hybrid DFT (HSE06) run on CaPtZn3(110) slab [Cmcm], t_film = 5.1 Å (remark: doubtful: it includes the strain energy of another functional's geometry) finished: E_surf = 0.90 J/m2